Simulation summary

At the DFT-HSE06 level, Ta incorporated on the Ga sublattice in gallium monoarsenide (charge 0, spin 1, about Td symmetry, nucleus: Ga with 4 As at 2.45 Å, 8.03 Å from the atom with the most spin, mean of 12 alike) (remark: the isotropic part lacks core polarization) shows a principal value of A(⁶⁹Ga) closest to zero of 2.75 MHz, a ⁶⁹Ga principal hyperfine coupling constant (second largest in magnitude) of 2.77 MHz and a largest-magnitude principal value of the ⁶⁹Ga hyperfine tensor of 3.14 MHz.
According to DFT-HSE06, Re incorporated on the Ga sublattice in β-gallium sesquioxide (charge +1, spin 3/2, on the Ga site with 6 O at a mean 2.00 Å, about Cs symmetry, nucleus: Ga with 4 O at 1.82 to 1.89 Å, 3.37 Å from the atom with the most spin) (remark: the isotropic part lacks core polarization) has a ⁶⁹Ga isotropic hyperfine coupling of 16.4 MHz and a ⁶⁹Ga anisotropic hyperfine parameter b (A∥ = a + 2b) of 1.09 MHz.
According to r2SCAN+rVV10, one Ga atom on free-standing monolayer 1T-PtSe2 with one Pt vacancy (where it lands from above, in a periodic sheet of 47 atoms) has a HOMO energy relative to the vacuum level on the atom's side of -4.99 eV and an E_LUMO − E_vac (atom side) of -4.55 eV.
According to r2SCAN+rVV10 on rescaled rev-vdW-DF2 geometries, outward diffusion of N at the stepped Ir(211) surface (the most weakly bound atom of an adsorbed layer of 9.6 N atoms/nm² (7 per cell), with the others left on the surface, from its most stable site 2.15 to 4.3 Å deep to that up to 2.15 Å deep) (remark: not checked against measurements) has a ZPE-uncorrected overall barrier of 1.44 eV.
According to PBEsol on r2SCAN+rVV10 geometries, an unsupported (-111) nanosheet comprising 6 cationic layers of m-Hf0.5Zr0.5O2 (P21/c) (Hf and Zr in alternate planes, bare, doped with 1 Zn for Hf and 1 O vacancy per 44 Å² cell, dopants in the second cation layer) (remark: the same calculation in r2SCAN+rVV10 missed its lab check) has a dopant segregation energy referenced to the mid-film site, negative when segregation is favored of -0.392 eV per Zn.
At the ωB97M-V/SMD//B3LYP-D4 level, the aqueous-phase intermediate of Si-O bond breaking in cluster Si(OH)2F-OSi(OH)3 (SiO2 model) by H2O (no further explicit waters, etchant at 1 mol/L, associative path; at this point: adduct) shows a WBI(Si–O_leaving) of 0.68, an IAO charge on the central Si atom of 1.96 e and an IAO charge on the leaving O of -1.03 e.
At the PBEsol at r2SCAN's lattice level, Si on Y's site next to a vacancy of O in cubic Y2O3 (Ia-3) (charge +3, C1 symmetry, local vibrational mode: the 2nd highest of 4) (remark: its lab check passed, but had no case like this) shows a wave number within the harmonic approximation of 774 cm^-1.
At the r2SCAN with HSE06 band edges level, interstitial Mn in Ga3AlP4 (P-43m) (an ordered alloy, with the pure elements as reservoirs) (remark: a lower state may be missing; not checked against measurements) shows a formation energy with the Fermi level at midgap of 1.85 eV and a most stable charge state with the Fermi level at midgap of 2 e.
At the r2SCAN ΔSCF level, a Zn atom (neighbours O at 1.91, 1.99, 2.00 and 2.10 Å; nearest metal Zn at 2.84 Å) in amorphous In-Zn-O with In:Zn = 1:2 (defect-free, quenched sample 4) (remark: not checked against measurements; a learned potential made the glass) shows a ΔBE(Zn 2p) relative to the Zn mean in the defect-free film of 0.07 eV.
At the PBEsol ΔSCF on r2SCAN+rVV10 geometries level, a Br atom (bonded to Ta of the surface; one of 2 alike) of reacted Br2 (split into 2 × Br (on Ta)) on bare cubic TaN(100), distorted (coverage 0.65 per nm²) (remark: its lab check passed, but had no case like this; the thin slab distorts; the surface is metastable, as it has a lower form; the slab is probably too thin, so it may be 0.4 eV off; other products may be lower) shows a Br 3d5/2 binding energy (referenced to the Fermi level, calibrated to one measured line) of 68.68 eV.
According to r2SCAN+rVV10, a Si atom (in a molecule with no bond to the surface; bonded to N and 3 C) of intact adsorbed trimethyl(pyrrolidino)silane on Ru(0001) slab with H adatoms in threefold fcc sites at full monolayer coverage (coverage 0.99 per nm²) has a Si–N bond length of 1.75 Å, a min. Si-C bond distance of 1.86 Å, a longest Si-C bond distance of 1.88 Å and a height above the topmost non-hydrogen atom of the adsorbate-free surface of 4.5 Å.
At the ωB97M-V/SMD//B3LYP-D4 level, the cleavage of the Si–Si bond in the Si cluster model SiH2F-SiH3 by aqueous NH2O⁻ (3 further explicit waters, etchant at 1 mol/L, associative path) (remark: this method missed its lab check) shows an Eel(TS4, H transfer) − Eel(separated reactants) of -57.6 kJ/mol and an electronic energy of the product complex relative to the isolated reactants of -206.0 kJ/mol.
According to r2SCAN ΔSCF, an O atom (neighbours Zn at 2.08 Å (which has 4 O), In at 2.15 Å (6 O), In at 2.18 Å (6 O), In at 2.23 Å (6 O); 2.7 Å from the defect) at an O vacancy (charge +2; the missing O was bonded to 1 Ga and 3 Zn; nearest metals Zn at 2.4 Å, Zn at 2.5 Å, Zn at 2.6 Å, Ga at 2.7 Å and In at 3.1 Å) in amorphous In-Ga-Zn oxide (In:Ga:Zn = 3:2:1) (remark: not checked against measurements; a learned potential made the glass; without the cell's charged background, about 0.2 eV higher per unit of positive charge) has a ΔBE(O 1s) relative to the O mean in the defect-free film of -0.11 eV.
At the ωB97M-V//ωB97X-D3(BJ) level, the gas-phase dissociative ionization e⁻ + Nb(tBu)F4 → NbF4⁺ + tBu + 2 e⁻ (remark: not checked against measurements) shows a thermochemical threshold at 0 K of 10.21 eV.
According to HSE06-D3(BJ)//r2SCAN+rVV10 with a CCSD(T) cluster correction, the etch step (*O)SiF3 + H(g) → *O• + SiHF3(g) (H• breaking the last Si-O back bond, from the Si side; once the site has reacted with 1 HF) on hydroxylated (0001) surface of α-quartz SiO2 with 9.7 geminal Si-OH groups per nm² (1.44 nm² cell) (remark: not checked against measurements) has an initial-state adsorption energy Ead (negative for binding) of 0.00 eV, a relative energy of the separated products (separated reactants = 0) of 2.18 eV, an adsorbed product complex energy with respect to the isolated reactants of 1.80 eV and a desorption energy of the gas-phase product of 0.39 eV.
At the DFT-r2SCAN level, a Si vacancy near the SiO2/Si(001) interface (model 3) (4.9 Å into the Si from interface 1, at a site bonded to 4 Si) (remark: one site in one model; a metastable level in HSE06; a nearby site is lower; a lower state of another sort isn't counted; a broken-symmetry spin state; the same calculation in HSE06 missed its lab check) shows an E(0/-2) − EV, with EV of Si of 0.52 eV.
According to DFT-r2SCAN, C incorporated on the O sublattice in hafnium zirconate (Pc, monoclinic) (on the O site with 2 Hf + 2 Zr neighbours at a mean 2.19 Å, net spin 1 μB at charge +5 and 0 μB at charge +4) (remark: it has rearranged away from the named sites; one charge is never the lowest (negative U); an unsure charge correction; a lower structure may be missing; the host also self-traps holes; such barriers missed their lab check, and real ones can be far lower) has a classical barrier to hole trapping by the defect in charge state +4, from configuration-coordinate curves of 0.03 eV and an Eb (Marcus), hole capture, q = +4 of 0.03 eV.
According to PBEsol on r2SCAN geometries, one impact of a neutral 25 eV H atom on clean MgO(100) surface (incident along the normal, on a line that passes 1.09 Å from O at the top and 1.11 Å from Mg at the top, slab at 0 K, at the moment of the greatest force on the projectile) (remark: not checked against measurements; one trajectory, not a mean) has a potential energy change ΔE_pot from the resting slab and far-off projectile of 16.17 eV.
According to DFT-r2SCAN, a Ga atom (with a share of the trapped electrons; neighbours O at 1.85 and 1.86 Å; nearest metal In at 2.76 Å; 2.73 Å from the defect) at an O vacancy (charge 0; the missing O was bonded to 1 In and 2 Zn; nearest metals Zn at 1.9 Å, Zn at 2.0 Å, Ga at 2.7 Å, In at 2.7 Å and Zn at 3.5 Å) in amorphous indium gallium zinc oxide with an atomic ratio of In:Ga:Zn = 1:1:2 (remark: not checked against measurements; a learned potential made the glass; with the core hole its sign may differ) has an initial-state contribution to the Ga 1s binding energy shift from the average over Ga atoms in the defect-free film of 0.61 eV and a Ga 1s binding energy shift without final-state effects, relative to the same atom in the absence of the defect of 0.61 eV.
According to LAK on r2SCAN geometries, an In atom (bonded to 6 O at 2.08 to 2.33 Å) in amorphous In-Zn-O with In:Zn = 5:1 (defect-free, quenched sample 4) (remark: such values missed their lab check, which had only other elements; a learned potential made the glass; the sign means little, as η is near 1) has a C_Q (e²qQ/h) of ¹¹⁵In of -241 MHz.
At the transition-state theory on r2SCAN+rVV10 with PBEsol's prefactor level, one W adatom on strained Pt(111) (εxx = εyy = +1.5%) (remark: not checked against measurements; the slab's magnetism may be an artefact) shows a k_hop per path along the easiest direction (T = 25 °C) of 1900 s⁻¹, a k_hop per path along the easiest direction (T = 100 °C) of 140000 s⁻¹, a k_hop per path along the easiest direction (T = 250 °C) of 2e+07 s⁻¹ and a k_hop per path along the easiest direction (T = 400 °C) of 3e+08 s⁻¹.
At the r2SCAN+rVV10 level, the etch step COF2(g) → COF (on 1 N) + F (on 1 Si) (COF2 breaking its C-F bond) on bare β-Si3N4(10-10) (1.32 nm² cell) shows a scissile F–C bond length in the transition structure of 1.59 Å.
According to HISS, a Ge–Mg defect pair (Ge_C–Mg_C) in diamond (carbon) (net spin 0 μB at charge 0 and 1 μB at charge -1) (remark: it has rearranged away from the named sites; such values missed their lab check) has an emission FWHM at 0 K for hole capture in charge state -1 of 0.54 eV.
According to r2SCAN+rVV10 with PBEsol's Born charges and ε∞, perovskite-type CaTiO3 co-doped on the Ti sublattice with 1 Zn and 2 Nb per 8 formula units (lowest arrangement found, stress-free, space group P1, pseudocubic axes a ≤ b ≤ c, single domain at 0 K and fixed strain) (remark: this method missed its lab check; the cell is polar, so this may be a frozen ferroelectric's response; r2SCAN+rVV10 overestimates undoped CaTiO3's permittivity) has a mean static relative permittivity of 171, a static k-value in the a direction of 165, a static relative permittivity along the b axis of 233 and a static relative permittivity along the c axis of 115.